Computed values

Within transition-state theory on RPBE-D3(0) on r²SCAN+rVV10 geometries, free-standing porous graphene (ten atoms of two edge-sharing hexagons removed, all 8 rim atoms singly H-terminated) with one HCl molecule on it (remark: not checked against measurements; rough, by a factor of ten or more; no tunnelling) is found to have a log10 k (through-sheet barrier-crossing rate k in s⁻¹ per opening, from gas at 1 bar, 25 °C) of 6.8 and a log10 k (through-sheet barrier-crossing rate k in s⁻¹ per opening, from gas at 1 bar, 400 °C) of 6.3.